First-principles data

LDA run on NbSe₂ (niobium diselenide) [P6₃/mmc] finished: density of states within about 0.2 eV of the Fermi level = 0.926 states/eV per atom
PBEsol run on TiSi (titanium monosilicide) [P6₃/mmc], (101̄0) facet, 5.9 Å thick film (remark: doubtful) finished: density of states within about 0.2 eV of the Fermi level = 0.415 states/eV per atom
PBEsol run on NaMoSO [R3m] finished: density of states within about 0.2 eV of the Fermi level = 0.397 states/eV per atom, mean Fermi velocity = 4.482 10⁵ m/s
PBEsol run on Ru (ruthenium metal), (101̄0)-cut slab, approximately 12 Å thick finished: density of states within about 0.2 eV of the Fermi level = 1.145 states/eV per atom
PBEsol run on RuPdZnPb [P4mm], (110) facet, 6.8 Å thick film finished: density of states within about 0.2 eV of the Fermi level = 0.748 states/eV per atom
LDA run on MgPb [Pmma], (100) facet, 8.0 Å thick film (remark: doubtful: the k-mesh, or the interpolation on it, may be too coarse) finished: density of states within about 0.2 eV of the Fermi level = 0.625 states/eV per atom
PBEsol run on W₂AlN [P6₃/mmc] finished: density of states within about 0.2 eV of the Fermi level = 0.510 states/eV per atom
PBE run on Ni (nickel), (111) facet, 10.0 Å thick film finished: density of states within about 0.2 eV of the Fermi level = 1.684 states/eV per atom, spin polarisation near the Fermi level = -79.85 %, largest spin moment on one atom = 0.700 μB
LDA run on IrNiSi₂ [Pmn2₁], (100) facet, 5.2 Å thick film finished: density of states within about 0.2 eV of the Fermi level = 0.423 states/eV per atom
LDA run on CdI2-type platinum diselenide, two-dimensional structure, 4L (remark: doubtful) finished: density of states within about 0.2 eV of the Fermi level = 0.205 states/eV per atom
r2SCAN+rVV10 run on PtCuAl₄ [Cmme], (110) facet, 6.6 Å thick film finished: density of states within about 0.2 eV of the Fermi level = 0.359 states/eV per atom
PBE run on W2Ga5 [P4/mbm], (100) surface, 9.1 Å film finished: density of states within about 0.2 eV of the Fermi level = 0.487 states/eV per atom